First-principles data

## monoclinic Nb6C5(10-1) surface
r2SCAN meta-GGA results
workfunction: 3.66 eV

## NbOs (Pm-3m), (211) surface
r2SCAN meta-GGA results
workfunction: 4.13 eV

## rhombohedral platinum monoboride(0001) surface (R-3m, #166)
r2SCAN meta-GGA results
workfunction: 4.67 eV

## monoclinic Sn2AgSe3(100) surface (C2/m, #12)
r2SCAN+rVV10 results
workfunction: 4.99 eV

## monoclinic Hf6GaN3(20-1) surface (P21/m, #11)
r2SCAN meta-GGA results
workfunction: 4.17 eV

## Zr5Pb3 (P63/mcm), (10-10) surface
r2SCAN+rVV10 results
workfunction: 4.28 eV

## tetragonal Zr2ScSb(221) surface (P42/mmc, #131)
r2SCAN meta-GGA results
workfunction: 3.44 eV

## rhombohedral Sc8C3N(0001) surface (R-3m, #166)
r2SCAN+rVV10 results
workfunction: 4.37 eV

## orthorhombic CoHfGe(201) surface (Pnma, #62)
r2SCAN meta-GGA results
workfunction: 4.04 eV

## tetragonal NiScC2(111) surface (P4/nmm, #129), spin-unpolarized
r2SCAN meta-GGA results
workfunction: 3.76 eV

## tetragonal Pt3CaP(100) surface (P4/nmm, #129)
r2SCAN meta-GGA results
workfunction: 4.31 eV

## tetragonal pentamolybdenum trisilicide(210) surface
GGA-PBEsol results
workfunction: 4.59 eV

## W3Al2GeSi3 (C2), (100) surface
r2SCAN meta-GGA results
workfunction: 4.44 eV

## NbTe4 (P4/mcc), (210) surface
r2SCAN+rVV10 results
workfunction: 4.21 eV

## antiperovskite InLa3O(111) surface
r2SCAN meta-GGA results
workfunction: 3.15 eV

## RhTe2 (Pa-3), (110) surface
r2SCAN+rVV10 results
workfunction: 4.86 eV

## tetragonal CoFe8(310) surface (I4/mmm, #139)
r2SCAN meta-GGA results
workfunction: 4.00 eV

## hexagonal Sc10Ge3Te3(10-10) surface (P-62m, #189)
r2SCAN+rVV10 results
workfunction: 3.98 eV

## orthorhombic Tl5Mg7(112) surface (Cmmm, #65)
r2SCAN meta-GGA results
workfunction: 3.78 eV

## tetragonal InPt5Si(113) surface (P4/mmm, #123)
r2SCAN meta-GGA results
workfunction: 5.02 eV

## ReAl (P4/nmm), (001) surface
r2SCAN meta-GGA results
workfunction: 2.60 eV

## orthorhombic RuLa2(011) surface (Pnma, #62)
r2SCAN meta-GGA results
workfunction: 2.46 eV

## hexagonal Ti3Hf2Ge3(0001) surface (P63/mcm, #193)
r2SCAN meta-GGA results
workfunction: 3.44 eV

## α-ThSi2-type LaSi2 (I41/amd), (112) surface
r2SCAN meta-GGA results
workfunction: 3.69 eV